Computed values

Q: What does r2SCAN give for a neutral Ga vacancy in HgGaAlS3Se (P1) (35-atom cell)?
A: The net spin magnetic moment per cell is 1 μB and the max. atomic spin moment ms is 0.398 μB.